{"compound": "amorphous InGaO_x (In/Ga = 1/2)", "system": "In atom (bonded to 5 O; 3.12 Å from the defect) at an O vacancy holding one H (charge +1; as H on metal; the missing O was bonded to 2 In and 1 Ga; nearest metals Ga at 1.9 Å, In at 2.7 Å, Ga at 3.0 Å, Ga at 3.2 Å and In at 3.2 Å)", "method": "HSE06 on r2SCAN geometries", "remark": "such values missed their lab check, which had only other elements; a learned potential made the glass", "C_Q (e²qQ/h) of ¹¹⁵In [MHz]": 208}